crystal & space group & theory & formation energy [eV per atom] \\
\hline
MgTaN2 & R-3m & DFT-r2SCAN & -1.3 \\